{"compound": "gallium nitride", "system": "ultrathin sheet", "method": "DFT-PBE", "ionization potential [eV]": 5.30}
{"compound": "Ba2PSbS6", "space_group": "Fm-3m", "method": "DFT (LDA)", "calculated band gap [eV]": 0.00}
{"compound": "ZnCdC2O6", "space_group": "R-3", "method": "DFT-PBE", "remark": "doubtful: it includes the strain energy of another functional's geometry", "formation energy [eV/atom]": -1.39}
{"compound": "TaNb2N3", "space_group": "Cm", "system": "ε_[010] = -0.75%, uniaxial", "method": "DFT-PBEsol", "longest distance from Ta to its first shell of neighbours [Å]": 2.218, "mean transverse strain [%]": 0.171}
{"compound": "Li2Pb2Mg2O5", "space_group": "P-3m1", "method": "DFT-PBE", "remark": "doubtful", "electron effective mass [m_e]": 0.48}
{"compound": "TaRuRhCo", "space_group": "Pmmm", "system": "ε_[010] = +1.5%, uniaxial", "method": "DFT-PBE", "density of states within about 0.2 eV of the Fermi level [states/eV per atom]": 0.901, "mean Fermi velocity [10⁵ m/s]": 3.796}
{"compound": "ordered Si1.5Ge1.5N4", "space_group": "R3", "method": "DFT-PBEsol", "formation energy [eV/atom]": -0.65}
{"compound": "HfTiTaN3", "space_group": "P-3m1", "system": "P-3m1 chemical order, 33% hetero-pairs", "method": "optB88-vdW", "remark": "doubtful: it includes the strain energy of another functional's geometry", "energy relative to the P3m1 order [meV/atom]": 0.559}
{"compound": "Hf3Nb2S10", "space_group": "I4/mmm", "method": "DFT (LDA)", "remark": "doubtful: it includes the strain energy of another functional's geometry", "formation energy [eV/atom]": -1.13}
{"compound": "Cr3MnSe4", "space_group": "P2/m", "method": "DFT-PBEsol", "shortest distance from Se to its first shell of neighbours [Å]": 2.507, "longest distance from Se to its first shell of neighbours [Å]": 2.572}
{"compound": "Cu2CdSnO4", "space_group": "P-3m1", "system": "+0.75% (0001) biaxial strain", "method": "DFT-HSE06", "calculated band gap [eV]": 0.00}
{"compound": "InAlPSb", "space_group": "R3m", "method": "DFT-PBEsol", "elastic constant C44 [GPa]": 25.31, "Poisson's ratio (Hill average)": 0.284, "Vickers hardness (empirical estimate) [GPa]": 4.478, "longitudinal speed of sound in a polycrystal [km/s]": 4.678, "transverse speed of sound in a polycrystal [km/s]": 2.569, "elastic Debye temperature [K]": 283.5}